Calculated properties

DFT-PBE predicts that Ba2TiPbO6 [P4/mmm, tetragonal] (at 7.5 gigapascals) has a calculated direct gap E_g,dir of 0.632 eV.